SCAN gives Sn2GePb in P3m1, trigonal (-3% strain applied along the [0001] axis) (remark: doubtful) an elastic strain energy of 7.256 meV per atom.

Stillinger-Weber (force field) predicts that HgS in P63mc (+2% uniaxial strain along [11-20]) has an elastic strain energy of 2.092 meV per atom and a uniaxial stress (tension positive) of 1.340 GPa.